Simulation summary

Formula; Case; Functional; Remark; Result
a 5-atom Ag cluster on TiN(111), with a full layer of F in the places of the next N; lowest form found, unreacted with the surface; RPBE; "the same calculation in r2SCAN+rVV10 missed its lab check; a larger cell may hold a lower, longer shape; the program warned about an electronic state; an idealized termination"; "cluster binding energy per atom vs. separated adatoms on the surface (positive = bound) 1.06 eV; ΔE for detaching one adatom to infinite separation on the surface 1.40 eV; formation energy per metal atom (reference: bulk metal) 0.94 eV; Eb = (E_slab + n E_atom − E_cluster/slab)/n 1.08 eV; fragmentation energy, N → 3 + 2 atoms, both fragments adsorbed 1.37 eV"
Mo_2 on bare Si(100)-p(2×2) with tilted (buckled) dimers; most stable structure located, not reacted with the substrate; rev-vdW-DF2; "the same calculation in r2SCAN+rVV10 missed its lab check; may include a change of the surface itself; rests on an intact structure that is metastable against reacting with the surface"; "cluster binding energy per atom vs. separated adatoms on the surface (positive = bound) 0.12 eV; ΔE for detaching one adatom to infinite separation on the surface 0.24 eV; formation energy per metal atom (reference: bulk metal) 1.66 eV; Eb = (E_slab + n E_atom − E_cluster/slab)/n 5.10 eV"
3-atom W cluster on Ru(0001), with a full layer of H in fcc hollows; lowest energy found, reactions with the surface allowed; r2SCAN+rVV10; "this method missed its lab check; it reacts with the surface, and a lower structure may well be missing"; "cluster binding energy per atom vs. separated adatoms on the surface (positive = bound) 1.62 eV; formation energy per metal atom (reference: bulk metal) 1.52 eV; Eb = (E_slab + n E_atom − E_cluster/slab)/n 6.83 eV"